compound, symmetry, case, method, work function [eV]
Sc8Te3, C2/m, "(100) surface, ending in Te (out of ScTe2) over Te, Sc, ScTe, 2 Sc, Te, Sc, Sc, Sc, Sc, Sc, Sc, Te, 2 Sc, ScTe, Sc, Te, ScTe2 and Sc", DFT-r2SCAN, 3.83
Ruddlesden–Popper Sr3Ru2O7 (103) surface, I4/mmm, "outermost layer O, subsurface RuO", DFT-r2SCAN, 4.97
La2RhIn8 (113) surface, P4/mmm, "outermost layer 2 In, subsurface LaIn", DFT-r2SCAN, 3.75
cubic Laves phase SrPt2 (111) surface, -, "outermost layer half a plane of Pt, subsurface Sr", DFT-r2SCAN, 2.67
CaGaGe, P63/mmc, "(0001) surface, ending in Ga over Ge", DFT-r2SCAN, 4.35
NbW4Mo3 (011) surface, Pmmm, "outermost layer WMo, subsurface WMo and NbW", DFT-r2SCAN, 3.90
β-PaH3 (210) surface, -, "outermost layer 2 H, subsurface H", DFT-r2SCAN, 2.88
ordered TiGe0.125Si0.875 (01-1) surface, P-1, "outermost layer TiGe, subsurface TiSi", DFT-r2SCAN, 3.86
Sr3Cd8Ge4, I4/mmm, "(101) surface, ending in Sr over Cd and Cd", DFT-r2SCAN, 3.28
PrCuSn2 (001) surface, Cmcm, "outermost layer PrCuSn2, subsurface PrCuSn2", DFT-r2SCAN, 3.97
YScAg2Sn2 (10-12) surface, P3m1, "outermost layer Ag, subsurface Sn", DFT-r2SCAN, 3.98
Pt2ZnAl2 (10-10) surface, P-3m1, "outermost layer half a plane of Zn, subsurface PtAl", DFT-r2SCAN, 4.21
half-Heusler TiIrSb (100) surface, -, "outermost layer TiSb, subsurface Ir", DFT-r2SCAN, 3.62
ScRu6P4 (20-21) surface, P-6m2, "outermost layer half a plane of P, subsurface P and 2 P", DFT-r2SCAN, 4.68
La4Ni2Zn3, P2/m, "(100) surface, ending in La over Zn", DFT-r2SCAN, 2.36
ScAuAl (11-22) surface, P-62c, "outermost layer half a plane of Au, subsurface AuAl", DFT-r2SCAN, 4.26
ScMgPd2Ga2 (0001) surface, P-3m1, "outermost layer Mg, subsurface PdGa", DFT-r2SCAN, 2.93
LaMg4Rh (101) surface, Pmma, "outermost layer half a plane of Mg, subsurface La", DFT-r2SCAN, 3.12
NdCoGe3 (101) surface, I4mm, "outermost layer Nd, subsurface Ge", DFT-r2SCAN, 2.45
YRhSn (0001) surface, P-62m, "outermost layer Rh2Sn3, subsurface Y3Rh", DFT-r2SCAN, 4.52
PrNi5, P6/mmm, "(10-11) surface, ending in half a plane of Ni over PrNi2", DFT-r2SCAN, 3.55
Y4Ni3Pt (100) surface, Pm, "outermost layer half a plane of YNi, subsurface YNi and Ni", DFT-r2SCAN, 3.10
TiIrP (210) surface, Pnma, "outermost layer P, subsurface Ti", DFT-r2SCAN, 4.40
Ca5InAl2, I4/mcm, "(101) surface, ending in Ca over In", DFT-r2SCAN, 2.93